DFT results

formula	space group	case	method	remark	result
Ti₃Nb₂C₃N₂	R3̄m	pair: C N	PET-MAD scaled to r2SCAN, in a cluster expansion on structures that the potential relaxed and DFT didn't	for two elements that lie mostly apart	order–disorder transition temperature from an MLIP-based cluster expansion scaled to DFT 1260 K
MgZrSb	P4/nmm	pair: Mg Zr	PET-MAD scaled to r2SCAN, in a cluster expansion on structures that the potential relaxed and DFT didn't	or higher	order–disorder transition temperature from an MLIP-based cluster expansion scaled to DFT 4000 K; complete disordering temperature (MLIP-based cluster expansion, scaled to DFT) 4000 K
Ni₂InAs	Pmmn	pair: As In	PET-OMATPES scaled to r2SCAN, in a cluster expansion on structures that the potential relaxed and DFT didn't	-	order–disorder transition temperature from an MLIP-based cluster expansion scaled to DFT 1770 K; complete disordering temperature (MLIP-based cluster expansion, scaled to DFT) 1860 K; degree of antisite disorder at T = 1000 K from an ML-potential cluster expansion rescaled to DFT 0.6 %; E_ord (MLIP-CE, scaled to DFT) 57 meV/atom